First-principles data

monoclinic Sn$_2$SiGe (P2/m), 1/1 SL by DFT (r2SCAN) => cell volume per atom 28.1 Å3/atom
monoclinic Hf$_3$ZrSiCN$_2$ (Pm), 1/1 SL by PET-MAD-S 1.6 (machine-learned potential) => heat of formation -1.20 eV atom⁻¹
orthorhombic TiNbTa$_2$Si$_8$ (C222), 2/2 SL by PET-OMAD-S (machine-learned potential) => heat of formation -0.63 eV atom⁻¹
orthorhombic TiGeSi (F222) by DFT (LDA) => density of states within about 0.4 eV of the Fermi energy 0.373 states/eV per atom
tetragonal In$_2$NAs (P-4m2) by optB88-vdW => cell volume per atom 22.4 Å3/atom
CuAu-ordered InGaSb2 (P-4m2) by revPBE+D3(BJ) (remark: doubtful: it includes the strain energy of another functional's geometry) => heat of formation -0.03 eV atom⁻¹
SnGeSe4 (I-4) by GW (G₀W₀@PBE) => calculated energy band gap 2.33 eV
trigonal Ba$_2$Ag$_2$BiAs (P-3m1), 2/2 SL by DFT (PBEsol) => density 7.285 g/cm³, ⟨d$_{NN}$⟩ 3.000 angstrom, unit cell dimension a 4.759 angstrom, c lattice constant 18.00 angstrom, average bond length from As to its 3 closest atoms 2.747 angstrom, average bond length from Bi to its 3 closest atoms 2.747 angstrom